Computed values

| compound | case | theory | remark | ΔG° at 25 °C [kJ/mol] |
|---|---|---|---|---|
| aqueous conversion of [TeF3(OH)] (seesaw, singlet) to [TeF3(OH)(H2O)2] (pentagonal pyramidal, singlet) | balanced with H2O(l) | LC-ωPBE-D3(BJ)/SMD//B3LYP-D4 with no outer waters | not checked against measurements | 31.2 |
| the aqueous conversion of [Ca(C3H3O4)(H2O)6]⁺ (dodecahedral, singlet, ligand bound by 2 carboxyl O, protonated at carboxyl O) to [Ca(C3H3O4)(H2O)7]⁺ (dodecahedral, singlet, ligand bound by 1 carboxyl O, protonated at carboxyl O) | balanced by liquid water; ligand, in any protonation state: malonate | ωB97M-V/SMD//B3LYP-D4 with no outer waters | not checked against measurements | 28.7 |
| aqueous conversion of [Bi(C2HO4)(H2O)6]²⁺ (dodecahedral, singlet, ligand bound by 2 carboxyl O, protonated at carboxyl O) to [Bi(C2HO4)(H2O)5]²⁺ (pentagonal bipyramidal, singlet, ligand bound by 2 carboxyl O, protonated at carboxyl O) | balanced by liquid water; ligand, in any protonation state: oxalate | r2SCAN-D4/SMD//B3LYP-D4 with no outer waters | not checked against measurements | 9.1 |
| aqueous conversion of [Ce(C4H4O6)(OH)(H2O)5] (distorted pentagonal bipyramidal, doublet, ligand bound by 1 carboxyl O, protonated at alcohol O ×2) to [Ce(C4H4O6)(OH)(H2O)3] (pentagonal bipyramidal, doublet, ligand bound by 1 alcohol OH and 2 carboxyl O, protonated at alcohol O and coordinated alcohol O) | balanced by liquid water; ligand, in any protonation state: L-tartrate | r2SCAN-D4/SMD//B3LYP-D4 with no outer waters | not checked against measurements; Ce's f orbital was held fixed, which can move it by several kJ/mol | 0.8 |
| aqueous conversion of [Ru(NO3)(OH)3(H2O)2] (octahedral, triplet, ligand bound by 1 O) to [Ru(NO3)(OH)3(H2O)] (trigonal bipyramidal, singlet, ligand bound by 1 O) | balanced by liquid water; ligand, in any protonation state: nitrate | r2SCAN-D4/SMD//B3LYP-D4 with no outer waters | not checked against measurements | 7.7 |
| aqueous conversion of [WO2(C2H2O3)(OH)]⁻ (distorted square pyramidal, singlet, ligand bound by 1 alcohol O and 1 carboxyl O) to [WO2(C2H2O3)(OH)(H2O)]⁻ (octahedral, singlet, ligand bound by 1 alcohol O and 1 carboxyl O) | balanced by liquid water; ligand, in any protonation state: glycolate | LC-ωPBE-D3(BJ)/SMD//B3LYP-D4 with no outer waters | not checked against measurements | 17.8 |
| aqueous conversion of [RuO2(C3H3O4)(OH)(H2O)] (trigonal bipyramidal, triplet, ligand bound by 1 carboxyl O, protonated at carboxyl O) to [RuO2(C3H4O4)(OH)2] (trigonal bipyramidal, singlet, ligand bound by 1 carboxyl O, protonated at carboxyl O ×2) | balanced by liquid water; ligand, in any protonation state: malonate | LC-ωPBE-D3(BJ)/SMD//B3LYP-D4 with no outer waters | not checked against measurements | 32.6 |
| aqueous conversion of [BaF(H2O)7]⁺ (distorted dodecahedral, singlet) to [BaF(H2O)6]⁺ (pentagonal bipyramidal, singlet) | balanced with H2O(l) | ωB97M-V/SMD//B3LYP-D4 with no outer waters | not checked against measurements | -6.3 |
| aqueous conversion of [MoO(C6H4O2)(C6H5O2)2] (distorted octahedral, singlet, ligand bound by 4 phenolic O and 1 phenolic OH, protonated at coordinated phenolic O and phenolic O) to [MoO(C6H4O2)(C6H5O2)(C6H6O2)(OH)] (octahedral, singlet, ligand bound by 3 phenolic O and 1 phenolic OH, protonated at coordinated phenolic O and phenolic O ×2) | balanced by liquid water; ligand, in any protonation state: catecholate | LC-ωPBE-D3(BJ)/SMD//B3LYP-D4 with no outer waters | not checked against measurements | 13.5 |
| aqueous conversion of [VO(C2H4NO2)(H2O)3]⁺ (distorted octahedral, doublet, ligand bound by 1 amine N and 1 carboxyl O) to [VO(C2H4NO2)(H2O)2]⁺ (square pyramidal, doublet, ligand bound by 1 amine N and 1 carboxyl O) | balanced by liquid water; ligand, in any protonation state: glycinate | r2SCAN-D4/SMD//B3LYP-D4 with no outer waters | not checked against measurements | 10.6 |
| aqueous conversion of [VO(C5H7O2)(H2O)3]⁺ (distorted octahedral, doublet, ligand bound by 2 carbonyl O) to [VO(C5H7O2)(H2O)2]⁺ (square pyramidal, doublet, ligand bound by 2 carbonyl O) | balanced by liquid water; ligand, in any protonation state: acetylacetonate | LC-ωPBE-D3(BJ)/SMD//B3LYP-D4 with no outer waters | not checked against measurements | 1.4 |
| the aqueous conversion of [Ce(C2H3O2)2(OH)(H2O)3] (distorted dodecahedral, doublet, ligand bound by 4 carboxyl O) to [Ce(C2H3O2)2(OH)(H2O)2] (pentagonal bipyramidal, doublet, ligand bound by 4 carboxyl O) | balanced by liquid water; ligand, in any protonation state: acetate | LC-ωPBE-D3(BJ)/SMD//B3LYP-D4 with no outer waters | not checked against measurements | -0.5 |